interstitial O2 in a-InGaZnO4, charge -1, as a superoxide ion, with O bonded to In at 2.43 Å, In at 2.62 Å, and O bonded to Ga at 2.10 Å, Zn at 2.16 Å by r²SCAN (remark: a learned potential made the glass) → O-O bond length 1.316 Å, highest harmonic wavenumber of the defect's atoms, with the host held 1181 cm-1, mean Bader charge of that O -0.41 e